With DFT-HSE06, we obtain for silver substituting for hafnium in ordered Hf0.5Zr0.5O2 [Cmmm, No. 65] (remark: less sure for a partly filled d or f shell; the host's gap may be too narrow) a (-/2-) defect level above the top of the valence band of 1.65 eV, a (-/2-) defect level below the bottom of the conduction band of 3.70 eV, a (2-/3-) defect level above the top of the valence band of 2.55 eV and a (2-/3-) defect level below the bottom of the conduction band of 2.80 eV.
With r2SCAN+rVV10 on r2SCAN geometries, we obtain for the recoil ejection of H from the surface of clean Si(100)-p(2×2) (buckled dimers) + 6.8 HBr/nm² (PKA: H with 1 H–Si bond to the surface, depth from topmost atom: 1.61 Å, direction: outward normal, cell: 1.18 nm², temperature: 0 K) (remark: the same calculation in r2SCAN missed its lab check on differences between elements' cohesive energies) a frozen-geometry removal energy E_rem of neutral H of 3.65 eV.
Calculations on nickel substituting for indium in ordered In0.5Al0.5P [P-4m2, No. 115] (atoms exchanged with reservoirs of the pure elements) with rev-vdW-DF2 with HSE06 band edges (remark: not checked against measurements) yield a defect formation energy at mid-gap of 1.20 eV and a most stable charge state with the Fermi level at midgap of -1 e.
With PBE0-D3(BJ)/SMD//B3LYP-D4, we obtain for Ga-N bond breaking by HF2⁻(aq) in GaN modeled as a GaCl2(H2O)-NHGa(OH)2(H2O) cluster (3 additional explicit waters, etchant concentration 1 mol/L, via initial coordination of the entering group to the metal) (remark: this method missed its lab check; the change with temperature is unreliable; the metal has fewer neighbors than in many solids, so may react far more easily than its film; the metal may hold too few waters; ωB97M-V's barriers on metals are below measured ones; forms with a further bridge, which can be much lower, were left out) a log₁₀(k_TST/s⁻¹) per bond (80 °C, [etchant] = 1 M) of 5.3.
Calculations on the protolysis reaction WBr5(g) + HN(CH3)2(g) → W(N(CH3)2)Br4(g) + HBr(g) with r2SCAN-D4//ωB97X-D3(BJ) (remark: the same calculation in ωB97M-V missed its lab check on activation energies; strong spin-orbit coupling is left out) yield an enthalpic barrier at 298 K from infinitely separated reactants along the doublet reaction path of 14.3 kJ/mol.
Calculations on sulfur substituting for arsenic neighboring a vacant arsenic site in GaAs (M_tot = 0 μ_B at q = 0, M_tot = 1 μ_B at q = -1) with DFT-HSE06 (remark: the same atoms are lower as another defect; it has rearranged away from the named sites) yield an offset ΔQ of the potential energy curve minima for charge states 0 and -1 of 15.59 amu^½ Å and a max. atomic displacement, 0/-1 of 1.51 Å.
Calculations on an O atom (bonded to 1 In and 2 Ga; 3.95 Å from the defect) at an O vacancy holding one H (charge -1; as H on metal; the missing O was bonded to 1 In and 2 Zn; nearest metals Zn at 1.8 Å, Zn at 2.0 Å, In at 2.1 Å, In at 3.3 Å and Ga at 3.4 Å) in amorphous In-Ga-Zn oxide (In:Ga:Zn = 3:1:2) with LAK on r2SCAN geometries (remark: such values missed their lab check; a learned potential made the glass; it may ionize in a larger cell; metals trap two of the electrons, and in HSE06 such forms are almost never as stable as charge +1) yield a C_Q(¹⁷O) of 4.79 MHz.
With ωB97M-V/C-PCM//B3LYP-D4, we obtain for breaking of the Si–O bond in the SiO2 model compound Si(OSiH3)2(OH)-OH by the HO2⁻ ion (its O–O bond remaining unbroken) under aqueous conditions (associative pathway, 3 additional explicit waters, etchant concentration 1 mol/L) (remark: this method missed its lab check; in ωB97M-V/SMD it lies below a neighboring minimum, so is no barrier from that side) a ΔG of TS2 vs. separated reactants (H transfer, 25 °C) of 37.8 kJ/mol.